Calculations on HCO adsorbed on the N/Ti-terminated TiN(100) surface with rev-vdW-DF2 yield a minimum adsorbate–surface C–N distance of 1.38 Å, a minimum adsorbate–surface C–Ti distance of 2.54 Å, a minimum adsorbate–surface O–Ti distance of 2.06 Å, an adsorbate C–H bond length of 1.11 Å and an adsorbate C–O bond length of 1.29 Å.